First-principles data

## Pb4SSe2Te (Pm)
vdW-DF-cx results
remark: doubtful: it includes the strain energy of another functional's geometry
ΔH<sub>f</sub>: -0.49 eV/atom

## hexagonal WO3 (P6/mmm)
DFT (LDA) results
Voigt–Reuss–Hill shear modulus: 119.9 GPa
E<sub>Hill</sub>: 298.2 GPa
ΔE (vs. P-421m phase): 21.45 meV per atom
isotropic Poisson ratio (VRH): 0.243
longitudinal wave velocity of the polycrystalline aggregate: 7.371 km s⁻¹

## In<sub>4</sub>PAs<sub>3</sub> (R3m, rhombohedral)
MACE-MPA-0 (machine-learned potential) results
ΔH<sub>f</sub>: -0.24 eV/atom

## AsTaO<sub>4</sub> (Cmmm, orthorhombic)
PET-OMAD-S+D3(BJ) (machine-learned potential) results
average volume per atom: 11.9 Å³ per atom

## LaScPb (I4/mmm)
DFT-r2SCAN results
B<sub>0</sub>: 57 GPa

## PbC<sub>3</sub>O<sub>8</sub> (Cmmm, orthorhombic)
HSE03 results
calculated band gap: 0.00 eV

## α-Si<sub>3</sub>N<sub>4</sub>, biaxially strained by -3.6% in the (0001) plane
DFT-PBEsol results
a: 7.491 Å
c: 5.766 Å
density: 3.325 g cm⁻³
average distance from each atom to its closest neighbor: 1.705 Å
minimum distance from Si to its nearest neighbors: 1.691 Å
distance from Si to its farthest first-shell neighbor: 1.736 Å
measured: unstrained Si3N4 (α, P31c): a = 7.753, c = 5.618 Å (X-ray diffraction), density = 3.2 g/cm³ (ceramic, hot pressed)

## Mo4SSeTe6, 2D sheet, isotropic in-plane strain of +3%
vdW-DF-cx results
average DOS within approximately ±0.2 eV of the Fermi level: 0.296 states/eV per atom

## BaMg<sub>2</sub>Sb<sub>2</sub> (P-3m1, trigonal)
DFT-HSE06 results
calculated minimum vertical band gap: 2.108 eV

## MgZr<sub>2</sub>TiBi<sub>2</sub> (Immm, orthorhombic), biaxially strained by +2% in the (001) plane
DFT-PBE results
average volume per atom: 23.7 Å³ per atom

## SiGe<sub>9</sub> (Imm2, orthorhombic)
GFN1-xTB (tight binding) results
Debye temperature Θ<sub>D</sub> from the average sound velocity: 313.4 K

## Ca<sub>2</sub>SbCl (P3m1, trigonal)
DFT-PBEsol results
lowest zone-centre optic mode frequency (negative when imaginary): 75.17 cm^-1
average ε<sub>∞</sub>: 5.674
long-wavelength refractive index n<sub>∞</sub> averaged over polarisation directions: 2.382